Simulation summary

Calculations on V_O near the SiO2/polar-face 4H-SiC interface (model 4) (5.1 Å into the amorphous SiO2 from interface 1, the Si face, (0001), of 4H-SiC against SiO2, total charge 0, reaction: Si-Si + a free H atom → Si• + H-Si, or a bridge of H) with RPBE (remark: one path at one site in one model; may include a change elsewhere in the stack; not checked against measurements) yield an energy of the transition state relative to the neutral site alone and a free H atom of 0.25 eV and an energy of the final state relative to the neutral site alone and a free H atom of -2.01 eV.